Computed values

| compound | symmetry | case | functional | remark | result |
|---|---|---|---|---|---|
| intermetallic TiNbMo(11-20) slab | P3m1 | 4.5 Å thick | HSE03+SOC | - | mean density of states in a window of roughly ±0.2 eV centred on EF 1.251 states/eV per atom |
| Mn2GeI6 | - | neutral V_Mn in a sheet, 36 atoms per supercell | HSE06 | not the ground state | electron affinity (EA) 6.12 eV |
| Ti2NbZn | P4/mmm | V substituting for Nb, 1 in 8 | r²SCAN+SOC | - | mean density of states in a window of roughly ±0.4 eV centred on EF 0.978 states/eV per atom |
| Pt3NiAl4 | P4/mmm | neutral Pt vacancy (14-fold site), 32-atom cell, from the pure elements | MACE-MPA-0 (machine-learned potential) | doubtful: it relaxed to a cell whose proportions differ from the given one's by over 8% | defect formation enthalpy ΔHf 1.58 eV |
| intermetallic IrRh(010) slab | Pmmn | 11.4 Å thick | LDA | - | mean density of states in a window of roughly ±0.2 eV centred on EF 1.136 states/eV per atom |
| ordered Si1.5Ge0.5C(100) slab | Pmn2_1 | 6.2 Å thick | PET-MAD-S 1.6 (machine-learned potential) | - | surface energy σ 1.59 J m-2 |
| LaRu2GeP | I4mm | neutral La_i, 25 atoms per supercell | HSE06 | - | mean density of states in a window of roughly ±0.4 eV centred on EF 0.263 states/eV per atom |
| Pt2Se3Te | C2/m | sheet, 2 layers | r²SCAN+rVV10 | - | avg. NN distance rNN 2.535 Å; thickness excluding van der Waals radii 8.630 Å; average interlayer distance d 5.529 Å |
| Ag2SbTe2Se | Cmc2_1 | - | r²SCAN-L | - | mean density of states in a window of roughly ±0.4 eV centred on EF 0.624 states/eV per atom |
| intermetallic Y2RhPt5 | Pbam | neutral H_i, 32 atoms per supercell | LDA | - | mean density of states in a window of roughly ±0.4 eV centred on EF 0.747 states/eV per atom |
| intermetallic Co2Ag(10-10) slab | P-3m1 | 9.1 Å thick | LDA | doubtful: it includes the strain energy of another functional's geometry | surface energy σ 1.52 J m-2 |
| Nb2CSTe | P3m1 | - | optB88-vdW | doubtful: it includes the strain energy of another functional's geometry | enthalpy of formation -0.82 eV atom⁻¹ |
| tungsten molybdenum nitride (WMo5N6) | R32 | Zr_Mo (site 1 of 3), sublattice concentration 1/20 | HSE06 | doubtful: the cell isn't fully relaxed | substitution energy -3.37 eV |
| yttrium scandium indium carbide (YSc2InC) | P4/mmm | - | HSEsol | - | mean density of states in a window of roughly ±0.4 eV centred on EF 0.147 states/eV per atom; isotropic shear modulus μ (Hill approximation) 87.27 GPa; E_VRH 203.9 GPa; elastic stiffness coefficient c11 220.5 GPa; elastic stiffness coefficient c12 56.64 GPa; elastic stiffness coefficient c13 33.51 GPa |
| ordered Cs0.2Rb0.8F(010) slab | C2/m | 8.0 Å thick | LDA | - | calculated E_gap 4.55 eV |
| intermetallic Sc2Au2Zn3(100) slab | C2/m | 4.4 Å thick | mBEEF | - | mean density of states in a window of roughly ±0.2 eV centred on EF 0.704 states/eV per atom |